First-principles data

Calculations on the C-H pair (C_{N}–H_{i}) in beta-silicon nitride (P63/m, #176) (on the N site with 3 Si neighbours at a mean 1.74 Å, net spin 1 μB at charge -1 and 0 μB at charge -2, in a metastable form at charge -1) with HISS (remark: one charge is never the lowest (negative U); the pair isn't bound at some charges) yield a generalized coordinate change ΔQ, charge states -1/-2 of 1.53 amu^½ Å and a ΔR_max between charge states -1 and -2 of 1.03 angstrom.
With HISS, we obtain for the Sc-vacancy pair (Sc_{Al}–V_{Al}) in aluminum nitride (net spin 2 μB at charge +1 and 3 μB at charge 0, in a metastable form at charge 0) (remark: the spin is unsure; may be a broken-symmetry spin state; the pair isn't bound at some charges) a generalized coordinate change ΔQ, charge states +1/0 of 1.60 amu^½ Å and a ΔR_max between charge states +1 and 0 of 0.17 angstrom.